First-principles data

gas-phase reaction ScEt3 + H2O → ScEt2(OH) + C2H6
functional: ωB97M-V//PBE0-D3(BJ)
remark: not checked against measurements; the reactants first form a complex; the barrier from the reactants' complex may be much higher
one-step enthalpic barrier at 298 K, measured from the isolated reactants: -75.0 kJ/mol
activation Gibbs energy ΔG‡ at 298 K and 1 bar for a single step, with separated reactants as the zero of energy: -31 kJ/mol
activation Gibbs energy ΔG‡ at 500 K and 1 bar for a single step, with separated reactants as the zero of energy: 0.0 kJ/mol
activation Gibbs energy ΔG‡ at 700 K and 1 bar for a single step, with separated reactants as the zero of energy: 30 kJ/mol

a-Si₃N₄ with an areal density of 4.3 per nm² for NH₂ and 4.3 per nm² for NH, reaction [CH3O3S]* + Ru(tmm)(CO)3 → [CH3O3S]Ru(tmm)(CO)2* + CO (Ru(tmm)(CO)3 = tricarbonyl(trimethylenemethane)ruthenium) at a full inhibitor layer of methanesulfonic acid (bound by MeSO3H + NH2* → CH3SO3* + NH3; 3.4 per nm²), less one molecule per cell,, 1.16 nm² cell, gas at 10 Pa
functional: transition-state theory on r²SCAN+rVV10
remark: not checked against measurements; an unconfirmed saddle; its edge-sharing tetrahedra may be unusually reactive; one patch of a glass that a learned potential made; the slab has a lower form; with estimated vibrations
log₁₀ of the net reaction rate per surface site (s⁻¹) at 150 °C, side reactions ignored: -16.0
log₁₀ of the net reaction rate per surface site (s⁻¹) at 250 °C, side reactions ignored: -13.0
log₁₀ of the net reaction rate per surface site (s⁻¹) at 350 °C, side reactions ignored: -10.9

amorphous In-Ga-Zn-O (In:Ga:Zn = 3:1:2), metal with the most spin at an O vacancy (charge +1)
functional: DFT-r2SCAN
remark: not checked against measurements; a learned potential made the glass; this method's Ga and In couplings were 30 to 70% too small in two measured radicals; the isotropic part lacks core polarization; such forms are almost never the stable ones; most sites may ionize in a larger cell
isotropic ¹¹⁵In hyperfine coupling (mean over 10 sites where that is In): 3156 MHz
minimum ¹¹⁵In a_iso across the 10 sites where that metal is indium: 1593 MHz
maximum isotropic ¹¹⁵In hyperfine coupling constant among 10 sites where that atom is In: 5166 MHz
scatter (1σ) of the isotropic ¹¹⁵In hyperfine coupling (over 10 sites where that is In): 1199 MHz

InGaZnO₄ (amorphous), In atom (neighbours O at 2.03, 2.10, 2.13, 2.13 and 2.30 Å; nearest metal Ga at 2.89 Å; 2.46 Å from the defect) at interstitial H (charge +1; as a hydroxyl; nearest metals In at 2.5 Å, Ga at 2.5 Å, Zn at 2.5 Å, In at 2.5 Å and In at 3.0 Å)
functional: HSE06 ΔSCF on r²SCAN geometries
remark: not checked against measurements; a learned potential made the glass; without the cell's charged background, about 0.2 eV higher per unit of positive charge
ΔEB(In 3d) with respect to the pristine-film In average: 0.27 eV

atomic I adsorbed on Al-terminated θ-CuAl2(001) precovered with 13.7 O per nm², 1.46 nm² cell
functional: rev-vdW-DF2
remark: the surface itself rearranges; the layer rearranges into a lower form than its reference; the layer has a lower arrangement that the search missed; may include a further rebuilding of the surface
Bader charge on the adsorbate (net): -0.72 e
ΔWF on adsorption: 0.08 eV
highest-frequency harmonic mode of the adsorbate: 122 cm-1

Cl⁺ + Cd + 2e⁻ channel in the electron ionization of gas-phase CdCl
functional: B2GP-PLYP-D3(BJ)//ωB97X-D3(BJ)
remark: not checked against measurements
0 K thermochemical limit for the reaction: 14.73 eV

amorphous Al₂O₃ surface bearing 7.2 OH groups per nm², reaction B2H6 → B2H6* (in which its B-H bond parts), 1.11 nm² cell, gas at 10 Pa
functional: transition-state theory on ωB97M-V//r²SCAN+rVV10
remark: r2SCAN+rVV10 missed its lab check on sticking probabilities; includes a surface proton's move; one patch of a glass that a learned potential made; the slab has a lower form; with estimated vibrations
Arrhenius Ea of the reaction from the adsorbed state at 250 °C: 0.52 eV
lg(k/s⁻¹) for the reaction starting from the adsorbed state, 250 °C: 7.0
log10 of the gross forward rate per site in s⁻¹ at 250 °C, not corrected for the reverse reaction: 0.7

gas-phase reaction SiCl3(OMe) → SiCl3 + OMe
functional: PBE0-D3(BJ)
remark: not checked against measurements
bond dissociation enthalpy, ΔH_298: 456.5 kJ/mol
ΔS of reaction at T = 298 K and p = 1 bar: 169 J/(mol K)